[SevenNet-l3i5 (machine-learned potential)] orthorhombic Al2GaCo [Cmcm, orthorhombic]: atomic volume = 14.4 Å³ per atom